Computed values

Task: estimate the r2SCAN result for LaCoPN (P4/nmm).
Answer: states at the Fermi level per eV per atom of its element (La 5d) 0.38, states at the Fermi level per eV per atom of its element (La 4f) 0.093, states at the Fermi level per eV per atom of its element (Co 3d) 0.63, states at the Fermi level per eV per atom of its element (P 3p) 0.18 and states at the Fermi level per eV per atom of its element (N 2p) 0.10

Q: What does r2SCAN+rVV10 give for C30H28Co2N6O10 (P-1, #2)?
A: The elastic constant (C24) is 3.2 GPa, the elastic constant (C25) is 2.6 GPa, the elastic constant (C26) is -2.6 GPa, the elastic constant (C34) is 1.0 GPa, the elastic constant (C35) is 2.0 GPa and the elastic constant (C36) is 3.1 GPa.

Task: estimate the r2SCAN result for Pd4CuSe8 (F-43m, #216).
Answer: field gradient Vzz (Cu) 0.00 ×10²¹ V/m²

Q: What does r2SCAN shifted to the HSE06 gap give for BaRhTeO6 (P312)?
A: The calculated onset above band gap is 0.00 eV, the onset of direct absorption at 10 per μm is 2.37 eV, the direct absorption at 589 nm is 1.6 per μm and the efficiency of an ideal solar cell 0.5 μm thick by direct absorption is 18.2 %.